Simulation summary

Formula & Space group & Theory & Remark & Hole effective mass (harmonic mean over directions) [m_0] \\
\hline
Na3H2At & I4/mmm & MS-PBEl & - & 1.250 \\
MgCdZnSe3 & Imm2 & r2SCAN & - & 0.394 \\
CaZn2SeO6 & R3 & r²SCAN+D3(BJ) & doubtful & 5.112 \\
KH3N3C3O3Cl & R3m & OFR2 & doubtful & 6.173 \\